DFT results

- m-hafnium oxide, (N_O–Ca_Hf) defect complex, charge +1, spin 1, on the O site with 3 Hf at a mean 2.08 Å, about C1 symmetry, nucleus: N with 1 O at 1.26 Å, 2 Hf at 2.30 to 2.93 Å and 1 Ca at 2.37 Å, part of the defect and with the most spin: PBEsol on HSE06 geometries isotropic ¹⁴N hyperfine coupling a 16.1 MHz, axial ¹⁴N hyperfine coupling b (A∥ = a + 2b) -17.0 MHz, quadrupole coupling eQVzz/h of ¹⁴N 2.31 MHz, net spin on the atom (in its Voronoi cell) 1.221 electrons
- SiH₃N(CH₃)₂ + CH₃CH(CH₃)OH → SiH₃OCH(CH₃)₂ + HN(CH₃)₂ (gas-phase protonolysis): PBE0-D3(BJ)//ωB97X-D3(BJ) reaction enthalpy at 298 K -37.4 kJ/mol